compound & symmetry & system & functional & remark & κ_L at 300 K with 1 × 10²¹ defects/cm³ [W/m-K] \\
\hline
4H-silicon carbide & P63mc & Ag incorporated on the Si sublattice, polytype 4H, site Si(h), charge state 0, 3 unpaired e⁻, avg. over directions & r2SCAN + T-matrix and Boltzmann transport & this method missed its lab check; leaves out scattering by the defect's spin or reorientation; rough, as it's largely extrapolated to long waves & 52.6 \\